{"formula": "NaTaS₃", "sg": "R3m", "case": "under an applied pressure of 2 GPa", "xc": "DFT (PBEsol)", "remark": "doubtful: the gap is so narrow that the bands may be crossed or inverted", "calculated bandgap [eV]": 0.06}
{"formula": "In₂GaAlSe₆", "sg": "P-6m2", "xc": "hybrid DFT (HSE06)", "calculated bandgap [eV]": 0.00}